Calculated properties

formula, space group, system, functional, remark, maximum zone-center phonon frequency (no LO-TO splitting) [cm⁻¹]
Ta2W3Ti2, R-3m, -, PET-MAD-S 1.6 (machine-learned potential), without LO-TO splitting, 235
Ta2ZnAl, Amm2, +2% biaxial strain in the (001) plane, DFT (r2SCAN), without LO-TO splitting, 369
Mg5ScPd3Zn3, Imm2, -, PET-OMat-S (machine-learned potential), without LO-TO splitting, 267
triclinic NaSr2InI2Br4, "P1, no. 1", -, DFT (PBEsol), without LO-TO splitting, 145
monoclinic W4Nb3Mo, "Cm, no. 8", +1.5% biaxial strain in the (001) plane, DFT (r2SCAN), without LO-TO splitting, 271
orthorhombic ordered W0.5Mo0.5C, "Pmm2, no. 25", -, HISS, without LO-TO splitting, 723
orthorhombic WTaC2, "Pmm2, no. 25", -, HISS, without LO-TO splitting, 674
rhombohedral ordered In0.8Ga0.2As0.6Sb0.4, "R3m, no. 160", +1% biaxial strain in the (11-20) plane, DFT (r2SCAN), without LO-TO splitting, 218
monoclinic ordered Cs0.5Rb0.5BiS2, "C2, no. 5", -, hybrid DFT (HSE06), without LO-TO splitting, 316
hexagonal Hf4AsN2S, "P-6m2, no. 187", -, PET-OMat-S (machine-learned potential), without LO-TO splitting, 499
Zr5Al, Cmmm, -, PET-MAD-S 1.6 (machine-learned potential), without LO-TO splitting, 237
rhombohedral MgAcGeBr, "R-3m, no. 166", at 1.5 GPa, rVV10, without LO-TO splitting, 265
rhombohedral Ca2AsPS6, "R3, no. 146", -, rev-vdW-DF2, without LO-TO splitting, 535
trigonal ordered In0.125Ga0.875Se0.75S0.25, "P3m1, no. 156", at 1 GPa, rVV10, without LO-TO splitting, 309
tetragonal LuNbSi, "P4/nmm, no. 129", on the lattice of YNbSi, DFT (r2SCAN), without LO-TO splitting, 290
monoclinic SnZrSi2O7, "C2, no. 5", on the lattice of SnZrGe2O7, DFT (r2SCAN), without LO-TO splitting, 948